At the r2SCAN meta-GGA level, Y4Ni3Ir (Pmm2) shows a G of 28 GPa and a Young's modulus of 76 GPa.
According to r2SCAN meta-GGA, Y2HgO4 (P-3m1, #164) has a G of 19 GPa and a Young's modulus of 55 GPa.
At the r2SCAN meta-GGA level, Cu2PS4 (I-4) shows a G of 26 GPa and a Young's modulus of 68 GPa.
At the r2SCAN+rVV10 level, Sr3LaNb3O12 (R3, #146) shows a G of 65 GPa and a Young's modulus of 167 GPa.